Computed values

According to r2SCAN+rVV10, the reaction H2O(g) → OH* + H* (dissociative adsorption; OH goes to the Si atom and H to the Ge atom) at neighbouring atoms of two dimers in one row (bare Si and bare Ge) on clean Si(001)-(2×1) surface (surface supercell of 2.36 nm²) (remark: the path was followed in a higher electronic state) has a ZPE contribution to the overall reaction energy, from the separated reactants to the product of 0.01 eV.